DFT results

| Crystal | Symmetry | System | Theory | Result |
|---|---|---|---|---|
| monoclinic NiBi2SiS6 | No. 14 | - | PET-MAD, harmonic, on a structure that the potential relaxed and DFT didn't | minimum optical mode frequency at Γ from a machine-learning force field (MLFF, imaginary modes negative) 34 cm⁻¹; ML-potential frequency of the top Gamma-point phonon excluding the LO shift 545 cm⁻¹; MLIP-predicted frequency of the softest cell-doubling mode (negative for an unstable mode) 21 cm⁻¹; frequency of the most unstable phonon mode with a machine-learned interatomic potential (negative, or 0 if all modes are stable) 0 cm⁻¹; upper limit of the phonon spectrum predicted by an ML potential 546 cm⁻¹; average phonon frequency from a machine-learning interatomic potential 219 cm⁻¹ |
| monoclinic VNb2Se6S3 | No. 11 | double counting: fixed, bands: pbesol, kelvin: 600 | PBEsol+DMFT at 600 K with a fixed double counting | smaller of the magnetic-ion shares of the valence and conduction band edge states in DMFT, taken as 0 when no gap exists or a wide band sets it 0.00 % |
| HfZr3Re6Zn2 | P3m1 | (0001) surface | r2SCAN | E_surf 1.73 J/m^2 |
| tetragonal CsAsTe | No. 82 | start: HSE06 | derived from G0W0@HSE06 | ΔE_g (G₀W₀ − HSE06) 0.85 eV |